Q: What does HSE06 give for the (100) face of tetragonal LaNiGeN in P4/nmm (3.8 Å film) (remark: doubtful: it includes the strain energy of another functional's geometry)?
A: The specific surface energy is 1.1 J/m^2.

Q: What does MACE-MPA-0 (machine-learned potential) give for the (001) face of orthorhombic yttrium monoaluminate in Pnma (7.7 Å film)?
A: The specific surface energy is 1.3 J/m^2.

Task: estimate the HSE06 result for the (001) face of orthorhombic nickel monosilicide in Pnma (5.5 Å film) (remark: doubtful: it includes the strain energy of another functional's geometry).
Answer: specific surface energy 2.0 J/m^2

Q: What does HSE06 give for the (010) face of monoclinic RbKSe₅ (rubidium potassium selenide) in Cm (21.0 Å film)?
A: The specific surface energy is 0.2 J/m^2.

Q: What does PBEsol give for the (001) face of tetragonal Cr₂As (chromium arsenide) in P4/nmm (18.7 Å film) (remark: doubtful)?
A: The specific surface energy is 1.1 J/m^2.

Task: estimate the r2SCAN result for the (001) face of tetragonal intermetallic AuCu₂ in I4₁/amd (23.0 Å film).
Answer: specific surface energy 1.2 J/m^2

Task: estimate the HSE06 result for the (11-20) surface of Cs2K2CdP2 in R-3m (5.8 Å film).
Answer: specific surface energy 0.2 J/m^2

Q: What does PBEsol give for the (110) face of orthorhombic intermetallic LaZnAl in Pnma (7.9 Å film)?
A: The specific surface energy is 1.4 J/m^2.

Task: estimate the r2SCAN result for the (010) face of orthorhombic intermetallic Ca₃Zn₄ in Immm (4.4 Å film).
Answer: specific surface energy 0.8 J/m^2

Q: What does HISS give for the (110) face of orthorhombic BaScAuS₃ (barium scandium gold sulfide) in Cmcm (11.3 Å film) (remark: doubtful: it includes the strain energy of another functional's geometry)?
A: The specific surface energy is 0.4 J/m^2.

Task: estimate the r²SCAN+SOC result for the (101) face of tetragonal intermetallic BaLa₄ in I4/mmm (11.0 Å film) (remark: doubtful: it includes the strain energy of another functional's geometry).
Answer: specific surface energy 0.7 J/m^2

Q: What does r2SCAN give for the (10-10) surface of Y3RhGa3Si2 in P-62m (5.9 Å film)?
A: The specific surface energy is 1.3 J/m^2.

Q: What does r2SCAN give for the (100) face of monoclinic intermetallic Sr₂Ir₂Sn in C2/c (9.9 Å film)?
A: The specific surface energy is 1.3 J/m^2.

Task: estimate the PBEsol result for the (11-20) surface of Ti2CSb in R-3m (6.4 Å film).
Answer: specific surface energy 1.9 J/m^2

Task: estimate the SevenNet-l3i5 (machine-learned potential) result for the (112̄0) face of rhombohedral intermetallic CoCuSn₄ in R3̄m (8.8 Å film).
Answer: specific surface energy 0.5 J/m^2

Task: estimate the HISS result for the (001) surface of Ti2V3C4 in C2/m (12.7 Å film) (remark: doubtful: it includes the strain energy of another functional's geometry).
Answer: specific surface energy 2.5 J/m^2

Task: estimate the HSE03 result for the (110) face of tetragonal intermetallic Hf₃MnIr₂ in P4/mmm (6.9 Å film) (remark: doubtful: it includes the strain energy of another functional's geometry).
Answer: specific surface energy 1.4 J/m^2

Q: What does HSE06 give for the (110) face of monoclinic Ti₈AlSb₂ (titanium aluminum antimonide) in C2/m (11.8 Å film) (remark: doubtful: it includes the strain energy of another functional's geometry)?
A: The specific surface energy is 1.9 J/m^2.

Task: estimate the LDA result for the (010) face of orthorhombic BeHgZnTe₃ (beryllium mercury zinc telluride) in Imm2 (4.3 Å film) (remark: doubtful: it includes the strain energy of another functional's geometry).
Answer: specific surface energy 0.4 J/m^2

Q: What does PBEsol give for the (112̄0) face of rhombohedral intermetallic Sc₄PtAu₂Zn in R3̄m (9.4 Å film)?
A: The specific surface energy is 1.3 J/m^2.

Task: estimate the r2SCAN result for the (101̄0) face of hexagonal Mn₂Ge (manganese germanide) in P6̄2m (16.7 Å film).
Answer: specific surface energy 1.6 J/m^2

Task: estimate the HSEsol result for the (001) face of tetragonal intermetallic TaPd₂ in I4/mmm (16.7 Å film) (remark: doubtful: it includes the strain energy of another functional's geometry).
Answer: specific surface energy 2.5 J/m^2

Q: What does MACE-MPA-0 (machine-learned potential) give for the (110) surface of PtHg in P4/mmm (12.6 Å film)?
A: The specific surface energy is 0.7 J/m^2.

Task: estimate the HSE06 result for the (112̄0) face of rhombohedral RbLi₂InCl₆ (rubidium lithium indium chloride) in R3̄ (9.6 Å film).
Answer: specific surface energy 0.2 J/m^2